Simulation summary

TiSi2(001) (Strukturbericht C54, clean surface), Sn atom (in Cl2Sn; bonded to 2 Cl, and to 2 Si and 2 Ti of the surface) of reacted SnCl4 (split into Cl2Sn (on Si and Ti) and 2 × Cl (on Ti)), areal coverage of 0.64 per square nanometer
functional: PBEsol ΔSCF on r2SCAN+rVV10 geometries
remark: its lab check passed, but had no case like this; the thin slab distorts; the surface is metastable, as it has a lower form; its calibration, in a metal, may not carry over; other products may be lower
Sn 3d5/2 BE (vs. E_F, one-point calibration to experiment): 485.25 eV

amorphous Al2O3 on amorphous InGa3Zn2O8, added Sn atom (bonded to 5 O at 1.95 to 2.18 Å; 0.1 Å into the amorphous Al2O3 from the interface) at Sn on Ga's site with added H (charge +2; 0.6 Å into the amorphous InGa3Zn2O8 from the interface) in a stack
functional: r2SCAN ΔSCF on HSE06 geometries
remark: atoms' shifts narrowly missed their lab check; one small model of the interface; includes a wider rearrangement of the stack; an unsure alignment
core-level Sn 3d5/2 binding energy (on a scale that puts the mean O 1s line of the amorphous Al2O3 at 531 eV, calibrated to one measured line of each element): 487.33 eV

SnO2(110) (rutile), hydroxylated, with 4.7 terminal OH/nm² and 4.7 bridging OH/nm², surface Sn atom (bonded to 5 O, and to N of the adsorbate; 1.9 Å below the adsorbate-free surface's top heavy atom) beside the adsorbed product of the step OH* + N2H4 → NHNH2* + H2O, areal coverage of 0.78 per square nanometer
functional: HSE06 ΔSCF on r2SCAN+rVV10 geometries
remark: its lab check passed, but had no case like this; its calibration, in a metal, may not carry over; the product may have lower forms
binding energy E_b of the tin 3d5/2 level with respect to the vacuum level of the surface without adsorbates (calibrated to one measured line): 492.22 eV